Simulation summary

Formula  Space group  Theory  Remark  Result
AgBF6Pd  P1, no. 1  r²SCAN  -  strongest infrared line 1046 cm-1; strongest infrared line's intensity 935 km/mol; total infrared intensity 3130 km/mol; highest polar longitudinal frequency 1174 cm-1
Ag3O4Ru  P4122, no. 91  r²SCAN  -  magnetic moment 0.00 μB per atom
YRu2Ge2  I4/mmm  r²SCAN  -  mean on site force constant (Y) 64 N/m; mean on site force constant (Ru) 237 N/m; mean on site force constant (Ge) 209 N/m
F6Ni2Sr  P-31m, no. 162  r2SCAN+U  without LO-TO splitting  highest zone-center phonon 465 cm⁻¹